First-principles data

Formula; Symmetry; Case; Theory; Remark; Substitution energy [eV]
Si2N2O; Cmc21; Al substitutional on Si (Al_Si), 1/12 substitution; DFT-PBEsol; doubtful; 1.9
ZrTiN2; P3m1; W substituting for Zr, 1 in 9; optB86b-vdW; doubtful: it includes the strain energy of another functional's geometry; 2.8
InAlO3; P63/mmc; Si substituting for Al, 1 in 6; DFT-PBE; -; 2.6
Hf3Sb; P63/mmc; Ga substitutional on Sb (Ga_Sb), 1/6 substitution; DFT (LDA); doubtful: it includes the strain energy of another functional's geometry; 0.1
WMoSe3Te; P3m1; Nb substitutional on W (Nb_W), 1/4 substitution; r²SCAN+D3(BJ); -; -1.0
Sn4S7Te; R3m; In substitutional on Sn (In_Sn) (next to 6 S), 1/8 substitution; DFT-PBEsol; -; 0.4
RbLaS2; R-3m; Y substituting for La, 1 in 7; r²SCAN+rVV10+SOC; -; 0.1
AlGa2As3; Imm2; Sn substituting for Ga, 1 in 10; RPBE; doubtful: it includes the strain energy of another functional's geometry; 1.3
HfTaSe3Te; Pm; S substitutional on Se (S_Se) (site 4 of 6), 1/12 substitution; r²SCAN+D3(BJ); -; -0.5
Mg2Zn5O7; R3m; Y substitutional on Mg (Y_Mg) (site 2 of 2), 1/6 substitution; DFT (LDA); doubtful: it includes the strain energy of another functional's geometry; -0.3
SnGe3; P3m1; Sb substitutional on Ge (Sb_Ge) (next to 1 Ge and 3 Sn), 1/27 substitution; PET-MAD-S 1.6 (machine-learned potential); -; 0.3
Al2AsP; P-4m2; Se substitutional on P (Se_P), 1/8 substitution; PET-OMat-S (machine-learned potential); -; 0.0